Simulation summary

When LaSc (Pmma) is calculated with PET-OMat-S (machine-learned potential) (remark: doubtful: the cell and its end members may not have kept one structure), the mixing enthalpy (reference states: Sc and La, both in space group P63/mmc) is 48.12 meV atom⁻¹.

When La₇Sc (P6̄m2) is calculated with PET-OMat-S (machine-learned potential) (remark: doubtful: the cell and its end members may not have kept one structure), the mixing enthalpy (reference states: Sc and La, both in space group P63/mmc) is 21.73 meV atom⁻¹.